First-principles data

Crystal  Space group  Case  Functional  Result
Mn<sub>2</sub>Ni<sub>2</sub>PdPt  P4/mmm  at 2 GPa  LDA  mean atomic volume 12 Å^3/atom
CaCrF<sub>6</sub>  R-3m  -  PBEsol+DMFT  theoretical energy gap 1.0 eV
Cd<sub>3</sub>HgSe<sub>2</sub>Te<sub>2</sub>  Amm2  -  PBEsol  R at 589 nm 31.68 %; real refractive index (589 nm) 3.284; extinction coefficient at 589 nm 0.936; real refractive index (193 nm) 1.627; extinction coefficient at 193 nm 2.221; threshold energy for strong absorption (10 per micrometer) 1.764 eV
PbSnS2  Amm2  -1% biaxial strain in the (001) plane  r²SCAN+rVV10  mean atomic volume 24 Å^3/atom
Ru3Ni2Cu  P4mm  on the lattice of Co3Ni2Cu  BEEF-vdW  theoretical energy gap 0.0 eV
Hg2Zn5S5Se2  R3m  -  PBEsol  hole conductivity effective mass (directional harmonic mean) 0.291 mₑ
AgAl<sub>3</sub>Eu  I4mm  -  PET-OMat-S (machine-learned potential)  B<sub>0</sub> 62 GPa
changchengite (BiIrS)  -  -3.6% uniaxial strain along [001], other dimensions held  HSE06  electron band mass 1.05 mₑ